First-principles data

Crystal; Symmetry; Theory; in-plane ⟨ωp⟩ (r2SCAN) [eV]
Zr2PCl2; R-3m, no. 166; r2SCAN meta-GGA; 5.35